{"compound": "tetragonal (P42/nmc) phase of Hf₀.₂₅Zr₀.₇₅O₂ doped with Y on 12.5% of cation sites, with 3.12% of the O sites vacant for charge compensation", "system": "fully relaxed, single Zr₂₁Hf₇Y₄O₆₂ SQS", "method": "HSE06 on r2SCAN+rVV10 geometries", "remark": "not checked against measurements; a more distorted form of the stress-free polar phase is lower", "shift of the highest occupied level from its position in the polar Pca2_1 phase, using anion alignment [eV]": -0.06, "lowest unoccupied level relative to that of the polar Pca21 phase, aligned at the anions [eV]": 0.36}